Computed values

TASK gives an O vacancy with 2 neighboring O replaced by 2 N, near the a-HfO₂/a-In₂O₃ interface (0.6 Å into the a-In₂O₃ from interface 1) (remark: one site in one model; a metastable level in HSE06; the glass itself may hold the carrier; includes a wider rearrangement of the stack; an unsure charge correction; the same calculation in HSE06 missed its lab check) a defect level (+2/+1) above E_V of a-In₂O₃ of 1.80 eV.